DFT results

[HISS] m-HfO2, ruthenium replacing hafnium, spin-polarized, total moment 1 μB at charge state -1 and 0 μB at charge state -2 (remark: such barriers missed their lab check, and real ones can be far lower): classical barrier for electron capture at charge state -1 (configuration-coordinate diagram) = 0.22 eV, Marcus barrier for electron capture in charge state -1 = 0.19 eV